{"formula": "orthorhombic K3 Na1 O2 Rb2 Te1", "sg": "#25", "xc": "DFT-HSE06", "mean electron mass [m_e]": 0.47}
{"formula": "orthorhombic As2 Mg1 Sn1", "sg": "#33", "xc": "DFT-r2SCAN", "mean electron mass [m_e]": 0.10}
{"formula": "MgY2Te4", "sg": "R-3m", "xc": "r2SCAN+D3(BJ)", "mean electron mass [m_e]": 0.45}
{"formula": "orthorhombic Ba1 In2 Se2 Te2", "sg": "#66", "xc": "r2SCAN+D3(BJ)-ATM", "mean electron mass [m_e]": 0.36}
{"formula": "Cs2SiH6", "sg": "Fm-3m", "xc": "TASK", "mean electron mass [m_e]": 0.45}
{"formula": "Mg2AgInS4", "sg": "Cm", "xc": "TPSS", "mean electron mass [m_e]": 0.20}
{"formula": "monoclinic Ba1 Bi1 Ca1 O6 Ta1", "sg": "#8", "xc": "DFT-PBEsol", "mean electron mass [m_e]": 0.70}
{"formula": "rhombohedral Au2 Bi1 Cl6 Tl1", "sg": "#148", "xc": "DFT-r2SCAN", "remark": "doubtful: it relaxed to a cell whose proportions differ from the given one's by over 8%", "mean electron mass [m_e]": 0.53}
{"formula": "orthorhombic ordered Sn0.25Si0.75O2", "sg": "#47", "xc": "TASK", "mean electron mass [m_e]": 0.44}
{"formula": "rhombohedral Cd4 S2 Te3 Zn1", "sg": "#160", "xc": "EV93", "mean electron mass [m_e]": 0.14}
{"formula": "orthorhombic As1 Bi1 K2 Li4", "sg": "#25", "xc": "DFT-PBEsol", "mean electron mass [m_e]": 0.14}
{"formula": "tetragonal Be2 Hg1 Mg1 Se4", "sg": "#82", "xc": "GLLB-SC", "mean electron mass [m_e]": 0.21}
{"formula": "tetragonal ordered MgSe0.5Te0.5", "sg": "#123", "xc": "GLLB-SC", "mean electron mass [m_e]": 0.28}
{"formula": "tetragonal Ag2 In1 S4 Sc1", "sg": "#82", "xc": "WC", "mean electron mass [m_e]": 0.38}
{"formula": "monoclinic Ca1 Cd1 Cl2 O2 Pb1", "sg": "#8", "xc": "DFT-PBEsol", "mean electron mass [m_e]": 0.86}
{"formula": "trigonal Hf1 La1 O6 Sb1", "sg": "#149", "xc": "AM05", "mean electron mass [m_e]": 0.56}
{"formula": "orthorhombic ordered Sr0.75Ca0.25O", "sg": "#65", "xc": "DFT-HSE06", "remark": "doubtful", "mean electron mass [m_e]": 0.53}
{"formula": "monoclinic Ag1 Cs2 F6 Na3", "sg": "#5", "xc": "DFT-r2SCAN", "mean electron mass [m_e]": 0.58}
{"formula": "Pb3ZnSe4", "sg": "I-42m", "xc": "HISS", "mean electron mass [m_e]": 0.53}
{"formula": "monoclinic Ga2 Nb1 O8 Ta1", "sg": "#8", "xc": "AM05", "remark": "doubtful", "mean electron mass [m_e]": 1.74}
{"formula": "triclinic As1 N1 P6 Pt4", "sg": "#1", "xc": "LAK", "mean electron mass [m_e]": 0.89}
{"formula": "orthorhombic Ba1 Mg3 O4", "sg": "#65", "xc": "r2SCAN+rVV10", "mean electron mass [m_e]": 0.32}
{"formula": "Ag2HfSe3", "sg": "Imm2", "xc": "MS-B86bl", "remark": "doubtful", "mean electron mass [m_e]": 0.67}
{"formula": "orthorhombic Cs3 Po2 Ta1 Te2", "sg": "#42", "xc": "r2SCAN+rVV10", "mean electron mass [m_e]": 0.88}
{"formula": "tetragonal Ba1 H1 N1", "sg": "#107", "xc": "DFT-PBEsol", "remark": "doubtful", "mean electron mass [m_e]": 0.43}
{"formula": "trigonal Ca1 Mg2 Sb2", "sg": "#164", "case": "+3% (0001) biaxial strain, out-of-plane dimension fixed", "xc": "DFT (LDA)", "mean electron mass [m_e]": 0.29}
{"formula": "rhombohedral Bi2 S2 Se1", "sg": "#166", "xc": "TASK", "mean electron mass [m_e]": 0.26}
{"formula": "Hf4N4SO", "sg": "Cmmm", "xc": "AK13", "remark": "doubtful", "mean electron mass [m_e]": 0.39}
{"formula": "orthorhombic Br3 Cl2 Cs2 O1 Ta1", "sg": "#42", "xc": "DFT-r2SCAN", "remark": "doubtful", "mean electron mass [m_e]": 1.66}
{"formula": "trigonal Cl6 Li1 Sr1 Tl1", "sg": "#149", "xc": "r2SCAN+D4", "mean electron mass [m_e]": 0.63}
{"formula": "CsZnSb", "sg": "P-6m2", "xc": "rMGGAC", "mean electron mass [m_e]": 0.77}
{"formula": "hexagonal Ba1 Ca5 O18 Sr2 Ta4", "sg": "#174", "xc": "DFT-r2SCAN", "mean electron mass [m_e]": 1.76}